DFT results

formula; symmetry; theory; result
CaY2Zn2; P4/mbm; r²SCAN; "electric field gradient V_zz at Ca 2.85 ×10²¹ V/m²; (V_xx − V_yy)/V_zz at the Ca site 0.13; magnitude of e²qQ/h at the Ca site 2.81 MHz; highest ν_NQR(Ca) 0.602 MHz; electric field gradient V_zz at Y 4.57 ×10²¹ V/m²; (V_xx − V_yy)/V_zz at the Y site 0.26"
Ta5Mo4Pt; P4/mmm; r²SCAN; "electric field gradient V_zz at Pt -19.5 ×10²¹ V/m²; (V_xx − V_yy)/V_zz at the Pt site 0.00"
Ba8PtAu2In; P2/m; r²SCAN; "electric field gradient V_zz at In 8.08 ×10²¹ V/m²; (V_xx − V_yy)/V_zz at the In site 0.66; magnitude of e²qQ/h at the In site 151 MHz"
Rb2K4AuO; P1; r²SCAN; "electric field gradient V_zz at Au 2.38 ×10²¹ V/m²; (V_xx − V_yy)/V_zz at the Au site 0.60; magnitude of e²qQ/h at the Au site 31.5 MHz; highest ν_NQR(Au) 16.7 MHz"
Hf3Zr2Pt2; C2/m; r²SCAN; "electric field gradient V_zz at Pt 33.6 ×10²¹ V/m²; (V_xx − V_yy)/V_zz at the Pt site 0.46"
Zr2MnPt; P4/mmm; r²SCAN; "electric field gradient V_zz at Pt -18.1 ×10²¹ V/m²; (V_xx − V_yy)/V_zz at the Pt site 0.00"
Y2Pt; Pnma; r²SCAN; "electric field gradient V_zz at Pt 15.9 ×10²¹ V/m²; (V_xx − V_yy)/V_zz at the Pt site 0.50"
Ca5AuSi2; I4/mcm; r²SCAN; "electric field gradient V_zz at Au -7.28 ×10²¹ V/m²; (V_xx − V_yy)/V_zz at the Au site 0.00; magnitude of e²qQ/h at the Au site 96.3 MHz; highest ν_NQR(Au) 48.2 MHz"
BaIr3Sn2; P6/mmm; r²SCAN; "electric field gradient V_zz at Ir 4.56 ×10²¹ V/m²; (V_xx − V_yy)/V_zz at the Ir site 0.04"
Y3AgAu2In3; P-62m; r²SCAN; "electric field gradient V_zz at Au 15.8 ×10²¹ V/m²; (V_xx − V_yy)/V_zz at the Au site 0.00"
Rh3AuZn4; Pmmm; r²SCAN; "electric field gradient V_zz at Au 21.9 ×10²¹ V/m²; (V_xx − V_yy)/V_zz at the Au site 0.27; magnitude of e²qQ/h at the Au site 289 MHz; highest ν_NQR(Au) 146 MHz"
Y3Ir2; P-3m1; r²SCAN; "electric field gradient V_zz at Ir -8.37 ×10²¹ V/m²; (V_xx − V_yy)/V_zz at the Ir site 0.00; magnitude of e²qQ/h at the Ir site 165 MHz; highest ν_NQR(Ir) 82.5 MHz"